Within SCAN+rVV10, Ba6Zn2HgIn3 (Immm) (remark: doubtful: it includes the strain energy of another functional's geometry) is found to have an energy of mixing from Ba2ZnIn and Ba2HgIn in the Fm-3m structure of 0.018 meV/atom.